At the PET-OMat-S (machine-learned potential) level, CoFe2 (P-3m1) (remark: without LO-TO splitting) shows a highest zone-center phonon of 274 cm⁻¹.